Calculated properties

When CaBeSi2As4 in I-4 is calculated with DFT-LDA, the harmonic average of the effective mass of holes over crystal directions is 0.760 mₑ.